Computed values

According to RPA@r²SCAN, Ge2STeSe2 (Cm) (remark: doubtful: it includes the strain energy of another functional's geometry) has a ΔE_mix vs. Cm Ge₂SSe₃ and Cm Ge₂STe₃ of 4.200 meV/atom.